DFT results

r²SCAN predicts that Ba2SrNiNb2O9 in P-3m1 has a formation energy of -3.0 eV/atom.
HSE06 gives NdY$_{3}$S$_{6}$ in P2$_{1}$/m, no. 11 (remark: 4f levels left out) a theoretical band gap of 1.4 eV.
PBE0 predicts that Cs$_{3}$Pb$_{4}$CuF$_{12}$ in P2/m, no. 10 has a formation energy of -2.4 eV/atom.
r²SCAN predicts that a (102)-oriented Ni$_{6}$RuZn surface in I4$_{1}$/amd, no. 141 has a surface energy of 2.0 J/m2.